First-principles data

Formula  Symmetry  Case  Method  Result
orthorhombic Cu<sub>2</sub>BiSbS<sub>2</sub>Cl<sub>4</sub>  Amm2  -  PET-MAD-S 1.6+D3(BJ) (machine-learned potential)  formation energy -0.74 eV per atom
Be2ZnCd2SSe4  Cm  Cm order with 67% unlike pairs  DFT-r2SCAN  ΔE relative to the Cm ordered structure (42% unlike pairs) -5.482 meV/atom